DFT results

amorphous InGaZnO4 cooled from the melt at 3 K/ps, In atom (bonded to 5 O at 2.05 to 2.26 Å), defect-free, quenched sample 3 by r²SCAN with semicore states (remark: such values missed their lab check, which had only other elements; a learned potential made the glass) → quadrupole coupling constant C_Q of ¹¹⁵In 164 MHz